compound & space group & case & functional & remark & result & observed \\
\hline
monoclinic NaLiAg$_{2}$In$_{4}$S$_{8}$ & #5 & +1.5% biaxial strain in the (001) plane & HSE06@PBE & - & theoretical minimum direct energy gap 2.176 eV & - \\
monoclinic TiVO$_{4}$ & #11 & -3% biaxial strain in the (100) plane & PBE & doubtful: the cells may differ in a second way, such as a distortion that only some of them made, so their differences needn't come from the stated change & density 2.918 g/cc; mean nearest-neighbour distance 1.786 Å; shortest V–X distance (X in the first shell) 1.698 Å; longest V bond length in the first coordination shell 1.934 Å; perpendicular strain ε$_{⊥}$ along the (100) normal -0.033 % & - \\
hexagonal Ga$_{2}$TeSe & #187 & - & LDA & doubtful: it includes the strain energy of another functional's geometry & ΔE$_{f}$ -0.38 eV per atom & - \\
trigonal PbMgSSe & #156 & - & PET-MAD-S 1.6 (machine-learned potential) & - & compression modulus 55 GPa & - \\
trigonal tellurium & #152 & - & r2SCAN & doubtful: it relaxed to a cell whose proportions differ from the given one's by over 8% & theoretical E$_{gap}$ 0.53 eV & band gap = 0.32 eV (hexagonal, electrical conductivity) \\
CsSnBrCl2 & P4/mmm & - & PET-OMat-S (machine-learned potential) & - & ΔE$_{f}$ -1.54 eV per atom & - \\
CdHgSSe & Pmm2 & +1.2% biaxial strain in the (001) plane & MS2 & - & total energy per atom referenced to zero strain 0.936 meV per atom; half-trace of the in-plane stress tensor (compression negative) 0.479 GPa & - \\
monoclinic Ti$_{2}$PdNiSi$_{4}$ & #6 & - & rSCAN & doubtful: it includes the strain energy of another functional's geometry & ΔE$_{f}$ -0.42 eV per atom & - \\